Calculated properties

| compound | case | functional | remark | result |
|---|---|---|---|---|
| H3O⁺-mediated Ga–N bond hydrolysis in GaCl2(H2O)–NH2 (GaN cluster model) in aqueous solution | hydrolysis reaction, 3 additional explicit waters, etchant concentration 1 mol/L | r2SCAN-D4/SMD//B3LYP-D4 | this method missed its lab check; the change with temperature is unreliable; the metal has fewer neighbors than in many solids, so may react far more easily than its film; the metal may hold too few waters; ωB97M-V's barriers on metals are below measured ones | base-10 logarithm of the per-bond Eyring rate in s⁻¹ at 80 °C and an etchant concentration of 1 mol L⁻¹ 2.9; base-10 logarithm of the per-bond Eyring rate in s⁻¹ at 160 °C and an etchant concentration of 1 mol L⁻¹ 3.0 |
| aqueous cleavage of the Si-O bond of Si(CH3)3-OSi(OH)3 (a cluster model of a silylated oxide or low-k film) by HF with acetic acid | 3 additional explicit water molecules, 1 M preassociated etchant, associative pathway | r2SCAN-D4/SMD//B3LYP-D4 | this method missed its lab check; the change with temperature is unreliable | log₁₀(k_TST/s⁻¹) per bond (80 °C, [preassociated etchant] = 1 M) -1.4 |